ωB97M-V//ωB97X-D3(BJ) predicts that the vapor-phase elimination of atomic Br from CrBr3 to give CrBr2 (remark: not checked against measurements) has a bond dissociation energy (BDE) at 0 K of 2.06 eV.

CCSD(T)//ωB97X-D3(BJ) gives the gas-phase dissociation AuMe(PH3) → AuMe + PH3 (remark: not checked against measurements) a bond dissociation energy (BDE) at 0 K of 1.41 eV.

r2SCAN-D4//ωB97X-D3(BJ) gives the vapor-phase elimination of atomic Cl from LaCl2I to give LaClI (remark: not checked against measurements) a bond dissociation energy (BDE) at 0 K of 5.25 eV.

PBE0-D3(BJ)//ωB97X-D3(BJ) gives the gas-phase dissociation CrO2F2 → CrOF2 + O (remark: not checked against measurements; the double hybrid and the other functionals disagree) a bond dissociation energy (BDE) at 0 K of 3.59 eV.

B2GP-PLYP-D3(BJ)//ωB97X-D3(BJ) predicts that the gas-phase dissociation SnMe2(SiH3) → SnMe(SiH3) + CH3 (remark: not checked against measurements) has a bond dissociation energy (BDE) at 0 K of 1.73 eV.

B2GP-PLYP-D3(BJ)//ωB97X-D3(BJ) predicts that the gas-phase dissociation HfF2(NMe2)2 → HfF2(NMe2) + NMe2 (remark: not checked against measurements) has a bond dissociation energy (BDE) at 0 K of 4.10 eV.

CCSD(T)//ωB97X-D3(BJ) gives the gas-phase dissociation SbH2(vinyl) → SbH2 + C2H3 (remark: not checked against measurements) a bond dissociation energy (BDE) at 0 K of 2.71 eV.

ωB97M-V//ωB97X-D3(BJ) predicts that the gas-phase dissociation GaCl2(OSiH3) → GaCl2 + SiH3O (remark: not checked against measurements) has a bond dissociation energy (BDE) at 0 K of 4.34 eV.